- MnPd2Ag (I4/mmm): r²SCAN L* 82, CIELAB a* 1, CIE b* -2, chroma in the CIE L*a*b* colour space 2
- TiNb2Zn6 (P6/mmm): r²SCAN Js 0.009 T, DOS spin polarization at EF -6 %
- FrCoO2 (Cmcm): r2SCAN+U conduction-band density-of-states effective mass 3.9 m0, effective density of states in the conduction band at 300 K 2e+20 cm⁻³, splitting between the lowest CB and the next like-spin CB 0.19 eV, effective mass of holes 6.8 m0, hole DOS effective mass 13 m0, VB effective density of states at 300 K 1.2e+21 cm⁻³
- Er4Co3Ga16 (P4/mmm): r²SCAN electron occupation of the 5d subshell per erbium atom 2.5, mean energy of the filled erbium 5d states measured from the Fermi level -3.01 eV, electron occupation of the 3d subshell per cobalt atom 8.0, mean energy of the filled cobalt 3d states measured from the Fermi level -1.73 eV, electron occupation of the 4s subshell per gallium atom 1.0, mean energy of the filled gallium 4s states measured from the Fermi level -6.63 eV